beta-trisilicon tetranitride [P6_3/m], defect pair of Si-site P and Si-site Hf, global-minimum configuration found for each charge state
functional: hybrid DFT (HSE06)
remark: its two charges lie on unlike sites or axes; not checked against measurements
transition level ε(+1/−1) measured from the VBM: 3.70 eV
∂(ε(+1/-1) − E_VBM)/∂P: 12 meV/GPa
pressure coefficient of EC − ε(+1/-1): 2 meV/GPa

vanadium aluminium carbide [P6_3/mmc], Al-site Li
functional: RPBE on r2SCAN geometries
remark: not checked against measurements
solution energy of Li relative to bulk Li and bulk Al: 1.21 eV